{"formula": "ordered Hf0.5Zr0.5O2", "sg": "P2_1", "case": "Al on the Hf site (Al_Hf), chemically ordered alloy", "xc": "DD-RSH-CAM", "remark": "this method missed its lab check", "(-1/+1) thermodynamic transition level above the valence band edge [eV]": 2.08, "(-1/+1) thermodynamic transition level below the conduction band edge [eV]": 4.66}
{"formula": "ZnO (wurtzite), Mg content 50% of cation sites", "case": "(0001)-oriented film at +3% biaxial strain, single Zn24Mg24O48 special quasirandom structure, monodomain", "xc": "LDA", "remark": "not checked against measurements", "elastic stiffness C11 [GPa]": 203, "elastic stiffness C12 [GPa]": 117, "elastic stiffness C13 [GPa]": 114, "elastic stiffness C33 [GPa]": 85, "elastic stiffness C44 [GPa]": 57}
{"formula": "bulk ScF3 crystal", "sg": "Pm-3m", "case": "etch reaction ScF3(s) + 3 Hacac(g) → Sc(acac)3(g) + 3 HF(g)", "xc": "HSE06-D3(BJ)//r2SCAN+rVV10", "remark": "only r2SCAN+rVV10 has a lab check's verdict", "overall reaction energy per removed atom [eV]": 2.37}
{"formula": "thermal atomic layer deposition of Mo on the (110) face of molybdenum from dicarbonyl(η5-cyclopentadienyl)nitrosylmolybdenum and then H2", "case": "doses: 10 Pa for 2 s then 100 Pa for 10 s, with 5 s purges", "xc": "a mean-field microkinetic model on optB88-vdW//rev-vdW-DF2 (worse than guessing on published processes)", "remark": "this model missed its lab check; the model has no sink for the precursor's carbon, so any that stays limits growth; no growth of Mo, with solid C favoured; that may be false, as this functional puts deposition too far uphill", "net Mo GPC at 100 °C [atoms/nm²]": 0.00, "net Mo GPC at 200 °C [atoms/nm²]": 0.00, "net Mo GPC at 300 °C [atoms/nm²]": 0.00, "net Mo GPC at 400 °C [atoms/nm²]": 0.0084}
{"formula": "amorphous Si2N2O functionalized with NH2 at 1.7/nm², OH at 3.4/nm² and NH at 3.4/nm²", "case": "reaction N-H* + Si3H8 → N-SiH(SiH3)2* + H2, lateral cell area: 1.18 nm²", "xc": "HSE06-D3(BJ)//r2SCAN+rVV10", "remark": "r2SCAN+rVV10 missed its lab check on barriers; its edge-sharing tetrahedra may be unusually reactive; one patch of a glass that a learned potential made; the slab has a lower form", "activation barrier from the adsorbed state [eV]": 1.66, "ETS relative to the separated reactants [eV]": 0.93}
{"formula": "near-interfacial (V_O + NH) defect in a-SiO2/a-InGaZnO4 heterostructure model 2", "case": "1.7 angstroms inside the SiO2 (amorphous) from interface 1", "xc": "HSE06", "remark": "one site in one model; includes a wider rearrangement of the stack; the passivant doesn't stay bonded at the defect; not checked against measurements", "energy released on binding a free NH radical with the Fermi level at the top of the amorphous InGaZnO4 valence band [eV]": 4.48}
{"formula": "electron-attachment-induced fragmentation of vapor-phase GeClI into GeI⁻ and neutral Cl", "xc": "CCSD(T)//ωB97X-D3(BJ)", "remark": "not checked against measurements", "0 K thermochemical threshold energy [eV]": 2.36}
{"formula": "silicon (100)-(2×1) surface with one NH2 group and one hydrogen atom per dimer and the groups lined up on one side of the row", "case": "band of the Si-H stretch of SiH bonded to three Si (one mode per cell) at the reacting site before the step N-H* + SiMe3(NMe2) → N-SiMe3* + HNMe2, lateral cell size 1.2 nm²", "xc": "rev-vdW-DF2", "remark": "not checked against measurements", "IR intensity per cell with the field normal to the surface [km/mol]": 21}